First-principles data

At the one-shot HSE06 on r²SCAN+rVV10 orbitals and geometries level, a free-standing slab model of the (110) surface of polar orthorhombic Pmn2_1 HfO₂ containing 5 cation layers (hkl for a 3.4 × 5.1 × 3.8 Å cell, ε_biax = -3%, bare) (remark: not checked against measurements) shows a specific surface energy (mean of both faces, relative to the equally strained crystal) of 1.09 J/m², an excess energy over the strain-free bulk monoclinic polymorph (P21/c) of 495.9 meV per cation and a relative energy of the identically strained bulk counterpart (unstrained monoclinic P21/c bulk taken as zero) of 196.0 meV per cation.
According to PBEsol on r²SCAN+rVV10 geometries, a T-phase (P42/nmc) ZrO₂ (110) film with 6 layers of metal ions and vacuum on both sides (each surface loses 1 O per 26 Å² cell and gains 2 Cl per O lost, hkl referred to a 3.6 × 3.6 × 5.2 Å cell) (remark: not checked against measurements; it may have no barrier to the lower form; only metastable) has a specific surface energy (mean of both faces, relative to the crystal and free HCl and H2O at 0 K) of 0.98 J/m², a ΔE vs. bulk m-phase (P21/c) and free HCl and H₂O at 0 K of 348.3 meV per cation, a reaction energy relative to the bare film per O replaced by 2 Cl, consuming HCl and releasing H₂O (negative if favorable) of -1.395 eV and an absolute difference in E_vac between the top and bottom surfaces of 0.03 eV.
According to r²SCAN+rVV10, a free-standing (1̄01) slab of monoclinic (P21/c) Hf₀.₅Zr₀.₅O₂ with 7 cation layers (Hf and Zr ordered on alternating planes, unpassivated) (remark: not checked against measurements) has a specific surface energy (mean of both faces) of 1.73 J/m², an excess energy over the monoclinic bulk crystal (space group P21/c) of 540.3 meV per cation and an absolute difference in E_vac between the top and bottom surfaces of 0.02 eV.